First-principles data

zirconium oxide (ZrO2) (space group No. 29), polar orthorhombic structure with a > c > b, (001) plane sheared in the [100] direction, all other stresses relaxed to zero
functional: r²SCAN
distance between the Zr-O neighbours that the load stretches most (at 0% shear strain): 2.267 Å
distance between the Zr-O neighbours that the load stretches most (at 1.4% shear strain): 2.288 Å
distance between the Zr-O neighbours that the load stretches most (at 3.5% shear strain): 2.327 Å
distance between the Zr-O neighbours that the load stretches most (at 5.2% shear strain): 2.376 Å
distance between the Zr-O neighbours that the load stretches most (at 6.1% shear strain): 2.408 Å
distance between the Zr-O neighbours that the load stretches most (at 6.5% shear strain): 2.431 Å